{"compound": "Sr2Pt2Cu", "space_group": "#71", "method": "r²SCAN", "unscreened plasma energy ħω_pl [eV]": 4.2, "vF,rms [×10⁶ m/s]": 0.70, "total DOS at the Fermi level (both spins) [per eV per atom]": 0.31, "electron-phonon coupling strength": 0.20, "electron–phonon transport coupling constant λtr": 0.19, "λtr-weighted median phonon energy [meV]": 9.8}
{"compound": "Pd3Tl2S2", "space_group": "R-3m", "method": "PBEsol with spin–orbit coupling", "unscreened plasma energy ħω_pl [eV]": 2.6, "vF,rms [×10⁶ m/s]": 0.35, "electron–phonon coupling-weighted log-average phonon energy ħω_log [meV]": 9.6, "coupling-weighted RMS phonon energy [meV]": 16, "λ⟨ω²⟩ [meV²]": 94, "median phonon energy weighted by α²F(ω)/ω [meV]": 9.1}
{"compound": "YPdAuSi2", "space_group": "#119", "method": "r²SCAN", "unscreened plasma energy ħω_pl [eV]": 5.5, "vF,rms [×10⁶ m/s]": 0.82, "electron–phonon coupling-weighted log-average phonon energy ħω_log [meV]": 16, "coupling-weighted RMS phonon energy [meV]": 22, "λ⟨ω²⟩ [meV²]": 170, "median phonon energy weighted by α²F(ω)/ω [meV]": 14}
{"compound": "Sc3PtAl3Ge2", "space_group": "#189", "method": "r²SCAN", "unscreened plasma energy ħω_pl [eV]": 3.1, "vF,rms [×10⁶ m/s]": 0.37, "total DOS at the Fermi level (both spins) [per eV per atom]": 0.47, "electron-phonon coupling strength": 0.61, "electron–phonon transport coupling constant λtr": 0.57, "λtr-weighted median phonon energy [meV]": 22}
{"compound": "Zn15Ga", "space_group": "#187", "method": "r²SCAN", "unscreened plasma energy ħω_pl [eV]": 8.0, "vF,rms [×10⁶ m/s]": 1.34, "electron–phonon coupling-weighted log-average phonon energy ħω_log [meV]": 8.0, "coupling-weighted RMS phonon energy [meV]": 12, "λ⟨ω²⟩ [meV²]": 87, "median phonon energy weighted by α²F(ω)/ω [meV]": 7.4}
{"compound": "Ba2CuAu", "space_group": "Pmc21", "method": "r²SCAN", "unscreened plasma energy ħω_pl [eV]": 2.4, "vF,rms [×10⁶ m/s]": 0.33, "electron–phonon coupling-weighted log-average phonon energy ħω_log [meV]": 6.8, "coupling-weighted RMS phonon energy [meV]": 8.1, "λ⟨ω²⟩ [meV²]": 23, "median phonon energy weighted by α²F(ω)/ω [meV]": 7.2}
{"compound": "delta′-Ti2N", "method": "r²SCAN", "unscreened plasma energy ħω_pl [eV]": 3.1, "vF,rms [×10⁶ m/s]": 0.33, "total DOS at the Fermi level (both spins) [per eV per atom]": 0.41, "electron-phonon coupling strength": 0.34, "electron–phonon transport coupling constant λtr": 0.37, "λtr-weighted median phonon energy [meV]": 26}
{"compound": "SrLaPt2As2", "space_group": "P-3m1", "method": "PBEsol with spin–orbit coupling", "unscreened plasma energy ħω_pl [eV]": 3.5, "vF,rms [×10⁶ m/s]": 0.60, "electron–phonon coupling-weighted log-average phonon energy ħω_log [meV]": 10, "coupling-weighted RMS phonon energy [meV]": 13, "λ⟨ω²⟩ [meV²]": 59, "median phonon energy weighted by α²F(ω)/ω [meV]": 8.9}